sapphire (alumina), Pt_{Al}, charge +2, spin 1/2, about C1 symmetry, nucleus: O with 3 Al at 1.92 to 2.11 Å and 1 Pt at 1.95 Å, 1.95 Å from the atom with the most spin / HSE06 hybrid DFT / net p spin on the atom (in its PAW sphere): 0.031 electrons
orthorhombic hafnium oxide (HfO₂) (Pca2₁), In_{Hf}, charge +1, spin 1, about C1 symmetry, nucleus: O with 3 Hf at 2.06 to 2.15 Å, 2.73 Å from the atom with the most spin / HSE06 hybrid DFT (remark: a lower, rearranged state exists; the electron may be partly the host's own) / net p spin on the atom (in its PAW sphere): 0.039 electrons